Calculated properties

C8H7BaNO5 (space group P-1) | r²SCAN+rVV10 shifted to the HSE06 gap | direct-transition absorption onset at α = 1 × 10⁴ cm⁻¹: 3.86 eV | computed absorption edge offset above E_g: 0.09 eV | direct-transition absorption onset at α = 10 × 10⁴ cm⁻¹: 3.94 eV | α at 589 nm (direct transitions only): 0.00 per μm | ideal solar conversion efficiency of a 0.5 micron thick PV cell without phonon-assisted absorption: 0.2 %
ThNiCsSe₃ (space group #2) | r²SCAN+rVV10 | magnitude of e²qQ/h at the Ni site: 20.3 MHz | frequency of the uppermost Ni NQR line: 10.3 MHz | Th-site V_zz: 9.96 ×10²¹ V/m² | Th quadrupolar asymmetry parameter η_Q: 0.02 | magnitude of e²qQ/h at the Th site: 749 MHz | frequency of the uppermost Th NQR line: 225 MHz
Fe₇Ca₃Si₆O₂₄ (space group #1) | r²SCAN+U | effective electron mass at 12° to the ab-plane normal: 14 m_0 | electron effective mass at 12° from [110]: 18 m_0
CuBiCaSe₃ (space group #11) | r²SCAN shifted to the HSE06 gap+SOC | RI (long-wavelength limit): 3.22 | high-frequency relative permittivity: 10.4 | refractive index at a wavelength of 589 nm: 3.94 | long-wavelength birefringence: 0.148 | birefringence Δn at 589 nm: 0.372 | direct-transition absorption onset at α = 1 × 10⁴ cm⁻¹: 1.38 eV
Sc₅SiO₅ (space group #12) | DFT (r2SCAN) | unscreened intraband plasma energy: 2.66 eV | minimum unscreened ħω_p over polarizations: 1.54 eV | lowest-energy plasmon: 1.32 eV | width of the transparent window on the high-energy side of the plasmon: 0.12 eV | opaque-surface solar absorptance α_sol: 71 % | light transmittance τ_v of a 10 nm layer: 64 %
GaZnZr₂ (space group #11) | DFT (r2SCAN) | Zr 4d contribution to N(E_F) in states per eV per Zr atom: 1.28 | Zn 3d contribution to N(E_F) in states per eV per Zn atom: 0.029 | Ga 4s contribution to N(E_F) in states per eV per Ga atom: 0.018 | Ga 4p contribution to N(E_F) in states per eV per Ga atom: 0.21
LaNiP (space group P-6m2) | DFT (r2SCAN) | mean atomic volume: 19.2 Å3/atom
Pb₄SrSe₅ (space group #71) | r²SCAN+SOC | SOC-induced valence-band spin splitting: 0.00 meV | k-linear spin-splitting coefficient of the valence band: 0.00 eV Å | spin splitting Δ_CB: 0.00 meV | CB spin-splitting coefficient α: 0.00 eV Å
La3Y2 (space group R-3m) | DFT (r2SCAN) | (ρλ)_max (worst transport axis): 24.3 ×10⁻¹⁶ Ω m² | spin polarization of the current: -6 %
MnZn₄S₅ (space group #8) | DFT (r2SCAN) | electron density-of-states effective mass: 0.48 m_0 | conduction band effective density of states N_c at 300 K: 8.5e+18 per cm³ | splitting between the lowest CB and the next like-spin CB: 0.16 eV | m_h*: 2.9 m_0 | m*_DOS,h: 2.4 m_0 | effective density of states in the valence band at 300 K: 9.5e+19 per cm³
AuNiSrP (space group #129) | DFT (r2SCAN) | ε_2^inter(3 eV): 5.8 | ε_2^inter(5 eV): 5.5
Ga₂CuPd₄Mn (space group #123) | DFT (r2SCAN) | calculated density: 10 g cm⁻³
Mo₂Rb₂O₇ (space group #2) | DFT (r2SCAN) | shortest Mo–O bond length: 1.73 Å | shortest Rb–O bond length: 2.77 Å
TaURb₂O₆ (space group #225) | r²SCAN+U | Rb 4p PDOS per atom integrated over occupied states: 5.9 | centroid of the occupied Rb 4p PDOS (E_VBM = 0): -9.13 eV | U 6d PDOS per atom integrated over occupied states: 1.6 | centroid of the occupied U 6d PDOS (E_VBM = 0): -3.53 eV | U 5f PDOS per atom integrated over occupied states: 2.5 | centroid of the occupied U 5f PDOS (E_VBM = 0): -1.39 eV
SrHfAs₂O₈ (space group #147) | DFT (r2SCAN) | formation energy per atom: -2.36 eV atom⁻¹
InLuF₆ (space group #225) | DFT (r2SCAN) | shortest In–F bond length: 2.07 Å | shortest Lu–F bond length: 2.13 Å
HgBiAs (space group R3m) | r²SCAN+rVV10 | ħω_p: 2.66 eV | root-mean-square Fermi velocity: 6.69 ×10⁵ m/s | product of electrical resistivity ρ and carrier mean free path λ: 49.0 ×10⁻¹⁶ Ω m² | lowest Drude plasma frequency: 2.65 eV | maximum plasma frequency: 2.66 eV | ρλ product along the best axis: 48.0 ×10⁻¹⁶ Ω m²
LuRbS₂ (space group #166) | r²SCAN+rVV10 | electron effective mass in the ab plane: 0.45 m_0 | electron effective mass along c: 0.64 m_0
ErTbRb₂Se₄ (space group #10) | r²SCAN+rVV10 | m*_h,a: 0.50 m_0 | hole effective mass along the b axis: 0.50 m_0 | hole effective mass perpendicular to the ab plane: 3.4 m_0
AgLa₂Se (space group #63) | r²SCAN+rVV10 | Ag-site V_zz: -13.4 ×10²¹ V/m² | Ag quadrupolar asymmetry parameter η_Q: 0.45 | Se-site V_zz: 0.93 ×10²¹ V/m² | Se quadrupolar asymmetry parameter η_Q: 0.92
Au₂Ce₃Sb₃ (space group #194) | r²SCAN+rVV10 | mean Bader atomic volume of cerium: 22.5 Å3 | mean Bader atomic volume of gold: 25.2 Å3 | mean Bader atomic volume of antimony: 35.1 Å3
La6AuIn (space group I4/mmm) | DFT (r2SCAN) | La 5d contribution to N(E_F) in states per eV per La atom: 1.01 | La 4f contribution to N(E_F) in states per eV per La atom: 0.11 | Au 5d contribution to N(E_F) in states per eV per Au atom: 0.14 | In 5s contribution to N(E_F) in states per eV per In atom: 0.038 | In 5p contribution to N(E_F) in states per eV per In atom: 0.51
parawollastonite-type CdSiO₃ | DFT (r2SCAN) | hole effective mass m_h* at 15° to the [101] axis: 7.9 m_0 | hole effective mass m_h* at 26° to the [101̄] axis: 14 m_0 | hole effective mass along the b axis: 16 m_0
CuIr₂Hf (space group #123) | DFT (r2SCAN) | perceptual lightness L*: 79 | a* value: 1 | CIELAB b* (+ yellow, − blue): 0.00 | CIELAB chroma: 1